{"compound": "Au8Ga", "space_group": "I4/mmm, no. 139", "method": "r²SCAN", "atomic volume [Å3/atom]": 17}
{"compound": "Ca3SiN3F", "space_group": "C2/c", "method": "r2SCAN shifted to the HSE06 gap", "long-wavelength index of refraction": 2.04, "high-frequency dielectric constant ε_∞": 4.17, "real part of the complex refractive index at 589 nm": 2.11, "long-wavelength birefringence": 0.072, "birefringence at 589 nm": 0.086, "reciprocal dispersive power": 22}
{"compound": "Zr4TiFe5", "space_group": "P4/mmm, no. 123", "method": "r²SCAN", "lightness (L*)": 76, "CIE a*": -1, "CIELAB b*": 0.00, "chroma in the CIE L*a*b* colour space": 1}
{"compound": "CaLa3Y2Te6", "space_group": "C2/m", "method": "r2SCAN+rVV10", "Ca 3d contribution to N(E_F) in states per eV per Ca atom": 0.30, "La 5d contribution to N(E_F) in states per eV per La atom": 1.15, "La 4f contribution to N(E_F) in states per eV per La atom": 0.23, "Y 4d contribution to N(E_F) in states per eV per Y atom": 0.88, "Te 5s contribution to N(E_F) in states per eV per Te atom": 0.005, "Te 5p contribution to N(E_F) in states per eV per Te atom": 0.079}
{"compound": "YAuOTe", "space_group": "P4/nmm", "method": "r²SCAN", "mean atoms-in-molecules (AIM) charge on Y [e]": 2.13, "mean atoms-in-molecules (AIM) charge on Au [e]": -0.05, "mean atoms-in-molecules (AIM) charge on O [e]": -1.44, "mean atoms-in-molecules (AIM) charge on Te [e]": -0.64}
{"compound": "YPt2Al2", "space_group": "P4/nmm, no. 129", "method": "r²SCAN", "bare conduction-electron plasma energy E_p [eV]": 4.16, "smallest principal Drude plasma energy ħω_p [eV]": 2.75, "lowest plasmon energy ħω_pl [eV]": 16.22, "localised surface plasmon Q factor (−ε_1/ε_2) for 633 nm light": 0.65, "solar energy absorption of an opaque layer [%]": 37, "T_lum (film thickness 10 nm) [%]": 36}
{"compound": "C17H17N3Zn", "space_group": "C2/c, no. 15", "method": "r2SCAN with spin–orbit coupling", "spin splitting ΔE_VB [meV]": 0.00, "k-linear spin-splitting coefficient of the valence band [eV Å]": 0.00, "conduction band spin-splitting energy [meV]": 0.00, "conduction-band spin-splitting coefficient α [eV Å]": 0.00}
{"compound": "Ti4Nb3Rh", "space_group": "Pmmm, no. 47", "method": "r²SCAN", "net magnetic moment μ [μB per atom]": 0.0}
{"compound": "Y2AgAuS4", "space_group": "P-6m2", "method": "r2SCAN+rVV10", "atomic volume [Å3/atom]": 26}
{"compound": "C30H18N6", "space_group": "P-1, no. 2", "method": "r2SCAN with spin–orbit coupling", "spin splitting ΔE_VB [meV]": 0.00, "k-linear spin-splitting coefficient of the valence band [eV Å]": 0.00, "conduction band spin-splitting energy [meV]": 0.00, "conduction-band spin-splitting coefficient α [eV Å]": 0.00}
{"compound": "Y2AuSi2", "space_group": "C2/m, no. 12", "method": "r²SCAN", "B_0 [GPa]": 100}
{"compound": "Ru2CrSi", "space_group": "Fm-3m, no. 225", "method": "r²SCAN", "mean atoms-in-molecules (AIM) charge on Ru [e]": -0.72, "mean atoms-in-molecules (AIM) charge on Cr [e]": 0.97, "mean atoms-in-molecules (AIM) charge on Si [e]": 0.46}
{"compound": "La2Sb2O7", "space_group": "P1, no. 1", "method": "r²SCAN", "theoretical smallest direct gap including spin–orbit coupling (SOC) [eV]": 2.96}
{"compound": "La6Au2Zn", "space_group": "Immm, no. 71", "method": "r²SCAN", "Bader volume averaged over La sites [Å³]": 30.3, "Bader volume averaged over Au sites [Å³]": 31.9, "Bader volume averaged over Zn sites [Å³]": 33.9}
{"compound": "RhZr6Br15", "space_group": "Im-3m", "method": "r2SCAN+rVV10", "atomic volume [Å3/atom]": 28}
{"compound": "SrPdZnGa2", "space_group": "I-4m2, no. 119", "method": "r²SCAN", "absorptive part ε_2 of the interband dielectric function averaged from 800 to 2500 nm": 29}
{"compound": "NaTlTe2", "space_group": "P-6m2, no. 187", "method": "r2SCAN+rVV10", "solar energy absorption of an opaque layer [%]": 68, "T_lum (film thickness 10 nm) [%]": 72, "hyperbolic bandwidth [eV]": 0.00, "absorptive part ε_2 of the interband dielectric function averaged from 800 to 2500 nm": 14}
{"compound": "Hg3PuSe2Cl6", "space_group": "C2/m, no. 12", "method": "r2SCAN+rVV10 shifted to the HSE06 gap", "long-wavelength index of refraction": 2.21, "high-frequency dielectric constant ε_∞": 4.89, "real part of the complex refractive index at 589 nm": 2.36, "long-wavelength birefringence": 0.308, "birefringence at 589 nm": 0.370, "optical absorption edge at 1 μm⁻¹ (direct transitions only) [eV]": 2.47}
{"compound": "YPd4Ge", "space_group": "Pmma, no. 51", "method": "r²SCAN", "shortest Pd–Ge bond length [Å]": 2.43, "shortest Y–Pd bond length [Å]": 2.88}
{"compound": "AgZnBr3", "space_group": "C2/m", "method": "HSE", "theoretical minimum direct band gap [eV]": 3.20, "bandgap calculated with spin–orbit coupling (SOC) [eV]": 3.10}
{"compound": "U6Fe16Si7", "space_group": "Fm-3m", "method": "r²SCAN", "Bader volume averaged over U sites [Å³]": 21.0, "Bader volume averaged over Fe sites [Å³]": 12.0, "Bader volume averaged over Si sites [Å³]": 14.8}
{"compound": "Sn3S", "space_group": "Pmm2, no. 25", "method": "r2SCAN+rVV10", "density of states at the Fermi level [per eV per atom]": 0.34}
{"compound": "RbLiSiF6", "space_group": "P312, no. 149", "method": "r2SCAN with spin–orbit coupling", "spin splitting ΔE_VB [meV]": 2, "conduction band spin-splitting energy [meV]": 0.00}
{"compound": "RuRh2Pt6", "space_group": "C2/m", "system": "99Ru Mössbauer spectrum", "method": "r²SCAN", "ruthenium isomer shift referenced to metallic ruthenium [mm/s]": -0.39, "signed quadrupole coupling constant (QCC) of Ru [mm/s]": 0.08, "electric field gradient (EFG) V_zz at ruthenium nuclei [×10²¹ V/m²]": 1.02, "Ru quadrupolar asymmetry parameter η_Q": 0.90}